Simulation summary

| crystal | symmetry | theory | remark | result |
|---|---|---|---|---|
| inverse Heusler Mn2FeAl | F-43m, No. 216 | PBEsol | doubtful | elastic constant C12 145.6 GPa; elastic constant C44 121.7 GPa; largest single-site spin moment (m_max) 2.290 μB; νH 0.299; isotropic aggregate VP 6.322 km/s; speed of sound (shear waves, polycrystal) 3.385 km/s |
| Co2FeGa | P4/mmm, No. 123 | PBEsol | - | elastic constant C12 95.13 GPa; elastic constant C13 182.7 GPa; elastic constant C33 255.2 GPa; elastic constant C44 149.6 GPa; largest single-site spin moment (m_max) 2.767 μB; νH 0.312 |
| LaFe2Al | R-3m | PBEsol | - | elastic constant C12 76.54 GPa; elastic constant C13 52.31 GPa; elastic constant C33 109.3 GPa; elastic constant C44 25.00 GPa; largest single-site spin moment (m_max) 1.737 μB; νH 0.317 |
| VRuIrGa | F-43m | LDA | - | elastic constant C12 262.6 GPa; elastic constant C44 108.9 GPa; largest single-site spin moment (m_max) 0.691 μB; νH 0.398; isotropic aggregate VP 5.254 km/s; speed of sound (shear waves, polycrystal) 2.162 km/s |
| ZnFeSe2 | P-4m2, No. 115 | rVV10 | not the ground state | elastic constant C12 11.80 GPa; elastic constant C13 16.04 GPa; elastic constant C33 28.30 GPa; elastic constant C44 12.70 GPa; largest single-site spin moment (m_max) 3.263 μB; νH 0.273 |
| RuSeF | P3m1, No. 156 | rVV10 | - | elastic constant C12 41.58 GPa; elastic constant C13 35.18 GPa; elastic constant C33 61.81 GPa; elastic constant C44 18.86 GPa; largest single-site spin moment (m_max) 0.918 μB; νH 0.324 |
| HfRuCoSi | F-43m | PBEsol | - | elastic constant C12 186.9 GPa; elastic constant C44 73.66 GPa; largest single-site spin moment (m_max) 0.810 μB; Drude plasma energy ħω_p averaged over directions 2.884 eV; ⟨ρλ⟩ (orientational average) 22.29 10⁻¹⁶ Ω m²; νH 0.366 |
| VFePtPd | I-4m2, No. 119 | PBEsol | doubtful | elastic constant C12 207.0 GPa; elastic constant C13 166.8 GPa; elastic constant C33 304.8 GPa; elastic constant C44 141.7 GPa; largest single-site spin moment (m_max) 2.486 μB; νH 0.308 |
| Co2CuAl | Fm-3m, No. 225 | PBEsol | - | elastic constant C12 176.3 GPa; elastic constant C44 162.2 GPa; largest single-site spin moment (m_max) 0.624 μB; νH 0.308 |
| NiPd2Zn | Fm-3m, No. 225 | PBEsol | - | elastic constant C12 179.1 GPa; elastic constant C44 115.8 GPa; largest single-site spin moment (m_max) 0.455 μB; Drude plasma energy ħω_p averaged over directions 4.063 eV; ⟨ρλ⟩ (orientational average) 10.98 10⁻¹⁶ Ω m²; νH 0.381 |
| HfCo3 | Pm-3m, No. 221 | PBEsol | - | elastic constant C12 168.1 GPa; elastic constant C44 115.2 GPa; largest single-site spin moment (m_max) 0.994 μB; νH 0.322; isotropic aggregate VP 5.084 km/s; speed of sound (shear waves, polycrystal) 2.606 km/s |
| MnPt2Ga | P4/mmm | PBEsol | not the ground state | elastic constant C12 162.4 GPa; elastic constant C13 160.4 GPa; elastic constant C33 308.8 GPa; elastic constant C44 89.05 GPa; largest single-site spin moment (m_max) 3.749 μB; νH 0.316 |
| Mn2AlSi | P4/mmm, No. 123 | PBEsol | - | elastic constant C12 157.8 GPa; elastic constant C13 178.2 GPa; elastic constant C33 238.7 GPa; elastic constant C44 120.0 GPa; largest single-site spin moment (m_max) 1.255 μB; νH 0.324 |
| MnFeTe2 | P-4m2 | rVV10 | doubtful: the cells may be in different spin or electronic states, so their differences needn't come from the stated change | elastic constant C12 52.27 GPa; elastic constant C13 21.05 GPa; elastic constant C33 47.25 GPa; elastic constant C44 16.01 GPa; largest single-site spin moment (m_max) 2.241 μB |
| FeAuNi | I4mm, No. 107 | PBEsol | - | elastic constant C12 131.6 GPa; elastic constant C13 167.7 GPa; elastic constant C33 225.7 GPa; elastic constant C44 94.91 GPa; largest single-site spin moment (m_max) 2.763 μB; νH 0.352 |
| RuTiAl | I4mm, No. 107 | PBEsol | - | elastic constant C12 119.0 GPa; elastic constant C13 144.7 GPa; elastic constant C33 209.9 GPa; elastic constant C44 95.41 GPa; largest single-site spin moment (m_max) 0.375 μB; νH 0.304 |